First-principles data

* amorphous InGaZnO₄, Zn atom (bonded to 5 O at 1.98 to 2.15 Å), defect-free, melt-quenched sample 6: HSE06 on r2SCAN geometries (remark: such values missed their lab check; a learned potential made the glass) C_Q (e²qQ/h) of ⁶⁷Zn 15.7 MHz